First-principles data

A15 Mo3Pt in Pm-3n, Ga substituting for Pt, 1 in 8 / HSE06 / substitution energy: -0.5 eV
Zn2SnSe4 in I-4, Pb substituting for Sn, 1 in 5 / HSE06 (remark: doubtful: it includes the strain energy of another functional's geometry) / substitution energy: 0.9 eV
Ge4Si3 in Cm, No. 8, point defect Al_{Ge} (site 6 of 8), 1-in-24 replacement / PBEsol (remark: doubtful) / substitution energy: 0.4 eV
bcc V, point defect Li_{V}, 1-in-32 replacement / PBEsol / substitution energy: 1.7 eV
L12 GeNi3, point defect Sc_{Ni}, 1-in-24 replacement / MACE-MPA-0 (machine-learned potential) / substitution energy: -0.2 eV
1T-S2Ti, point defect Re_{Ti}, 1-in-9 replacement / vdW-DF3-opt2 / substitution energy: 3.4 eV
Ni3PtSi5 in P3m1, No. 156, point defect Ga_{Si} (site 5 of 5), 1-in-20 replacement / r2SCAN+SOC / substitution energy: 0.2 eV
mitrofanovite Pt3Te4, point defect Mo_{Pt} (next to 3 Pt and 3 Te), 1-in-12 replacement / HSE06 (remark: doubtful: it includes the strain energy of another functional's geometry) / substitution energy: 1.8 eV